DFT results

| crystal | space group | method | result |
|---|---|---|---|
| L10 TaIr | - | hybrid DFT (HSE06) | computed band gap E_g 0.00 eV |
| Sr2In3Sn | Cm, No. 8 | DFT (r2SCAN) | electron-phonon coupling constant λ 0.592; mean free path of electrons at room temperature 4.261 nm |